DFT-r2SCAN run on Be₁₃Si₂P₆ (I4̄3m, No. 217) finished: theoretical electronic band gap = 0.60 eV
r²SCAN+rVV10 run on NiMg₂P₂ (P3̄m1, No. 164) finished: theoretical electronic band gap = 0.00 eV